Calculations on a neutral Sn vacancy in Ta3V4Sn (space group P4/mmm) (32-atom cell) with HSE06 yield a density of states N(E) averaged over approximately E_F ± 0.4 eV of 0.857 states/eV per atom. With PBEsol, we obtain for SrMg2In9 (space group P4/mmm) a density of states N(E) averaged over approximately E_F ± 0.4 eV of 0.453 states/eV per atom.